Computed values

- ZrGeSi4N8 in Pm: DFT-PBEsol mean distance from Ge to its 4 nearest neighbours 1.814 Å, mean distance from Zr to its 4 nearest neighbours 1.984 Å
- (100) Co2NiCu surface in I4/mmm, tetragonal, 5.1 Å thick layer: DFT-PBE net moment 1.07 μB per atom
- (11-20) ordered GaP0.5As0.5 surface in P3m1, trigonal, 7.8 Å thick layer: PBE+D3(BJ) surface energy 0.79 J/m²
- CuPt-ordered In2AsSb in R3m, (11-20) surface, 6.7 Å film: DFT-PBE (remark: doubtful: it includes the strain energy of another functional's geometry) surface energy 0.42 J/m²